Computed values

When CsAgCl2 (P4/nmm) is calculated with r2SCAN, the static relative permittivity is 7.7. When S5SeSr6 (C2/m) is calculated with PBEsol, the static relative permittivity is 11.6. When AgAlS4Sn (I-4) ((001) plane strained biaxially by -0.8%) is calculated with r2SCAN, the static relative permittivity is 8.4. When GaAl4BP6 (Cm) is calculated with r2SCAN, the static relative permittivity is 10.3. We ran PBEsol on Au3NbTe4 (P-43m) ((110) plane strained biaxially by -2%) (remark: doubtful) and found that its static relative permittivity is 12.9. When Mg2O4Si (Cmc21) (10 GPa) is calculated with PBEsol, the static relative permittivity is 12.9. Experiment gives Mg2O4Si (forsterite, Pnma) at ambient pressure a static permittivity of 6.2 (298 K). When Rb2Se3Si (P-1) is calculated with r2SCAN, the static relative permittivity is 7.4. We ran PBEsol on HNaSeZn (R-3m) (+1.5% (11-20) biaxial strain, out-of-plane dimension fixed) and found that its static relative permittivity is 11.1. When cubic F6MgZr is calculated with r2SCAN, the static relative permittivity is 5.4. We ran r2SCAN on SrCaNCl (P-6m2) and found that its static relative permittivity is 13.1. When NaZn2GaO4 (I-42m) is calculated with PBEsol, the static relative permittivity is 7.9. We ran r²SCAN+D3(BJ)-ATM on Ca3ZnO4 (Pm) and found that its static relative permittivity is 10.9. When CdSSe5Zn5 (Cm) (under +3.6% shear between [001] and [010]) is calculated with PBEsol (remark: doubtful), the static relative permittivity is 10.1. When CaI4Tl2 (C2/m) (1 GPa) is calculated with r2SCAN, the static relative permittivity is 12.1. When AlInO6TiZn (R3) is calculated with LDA+U, the static relative permittivity is 18.3. We ran PBEsol on ScSi2TaO8 (I-4) and found that its static relative permittivity is 16.6. When BeMgSe2 (C2) is calculated with r2SCAN, the static relative permittivity is 7.8. We ran r2SCAN on BiK2ScTe4 (P2/m) and found that its static relative permittivity is 19.7. When ilmenite-type LiNbO3 (R-3) (+0.5% biaxial strain in the (0001) plane) is calculated with PBEsol, the static relative permittivity is 23.0. When unstrained LiNbO3 (R3c) is measured, the static permittivity is 28 (single crystal, 298 K, component along modulating field). We ran PBEsol on AgBr (P42/mnm) (remark: doubtful) and found that its static relative permittivity is 6.8. When AgBr (face centered cubic, Fm-3m) is measured, the static permittivity is 13.1. When C2GeSn (Cmmm) is calculated with r²SCAN+D3(BJ), the static relative permittivity is 11.4. We ran PBEsol on K2CdSnS4 (I-42m) (at 6 GPa) and found that its static relative permittivity is 9.0. When HKS (P21/m) is calculated with r2SCAN, the static relative permittivity is 5.8. We ran SG4 on MgCd3S3Se (P3m1) (at 1 GPa) (remark: doubtful) and found that its static relative permittivity is 8.8. When AuCsSe3 (C2/c) is calculated with r2SCAN, the static relative permittivity is 9.1. We ran PBEsol on Ca2OS (R-3m) and found that its static relative permittivity is 16.0. We ran r2SCAN on Br2Cl4InLiNa2 (P1) (-0.8% [100] uniaxial strain) and found that its static relative permittivity is 6.4. We ran PBEsol on K2NaI3 (Immm) and found that its static relative permittivity is 7.8. When CdMgSSe2Zn (Cc) (uniaxial ε_[010] = +1.5%, ε⊥ = 0) is calculated with r2SCAN, the static relative permittivity is 8.6. When Ge2Pt3SiTi3 (I-4m2) is calculated with PBEsol (remark: doubtful), the static relative permittivity is 23.7. When HgMg3S4 (P-43m) ((110) plane strained biaxially by +1%) is calculated with r2SCAN, the static relative permittivity is 8.7. When Be4S3O (P-43m) (on the lattice of Be4Se3O) is calculated with LDA, the static relative permittivity is 12.6.